Simulation summary

the gas-phase dissociative ionization e⁻ + IrCl3(NH2) → IrCl2(NH2) + Cl⁺ + 2 e⁻ by CCSD(T)//ωB97X-D3(BJ) (remark: not checked against measurements) → thermochemical threshold energy at 0 K 15.22 eV
the gas-phase dissociative electron attachment e⁻ + GeCl3(NSi2H6) → GeCl2(NSi2H6) + Cl⁻ by r2SCAN-D4//ωB97X-D3(BJ) (remark: not checked against measurements) → thermochemical threshold energy at 0 K 0.22 eV
the gas-phase dissociative electron attachment e⁻ + AlMe(NMe2)2 → AlMe(NMe2)⁻ + NMe2 by PBE0-D3(BJ)//ωB97X-D3(BJ) (remark: not checked against measurements) → thermochemical threshold energy at 0 K 2.79 eV
gas-phase electron-impact dissociative ionization e + BCl(NH₂)₂ → BCl(NH₂)⁺ + NH₂ + 2e by CCSD(T)//ωB97X-D3(BJ) (remark: not checked against measurements) → thermochemical threshold energy at 0 K 12.33 eV